First-principles data

GGA-PBEsol run on interstitial O at the Σ11 (113)[1-10] symmetric tilt grain boundary in fluorite CoSi2, 1.07 solute atoms/nm² (remark: not checked against measurements) finished: E_seg (best site, relative to the matching site in bulk CoSi2, negative if bound) = -1.12 eV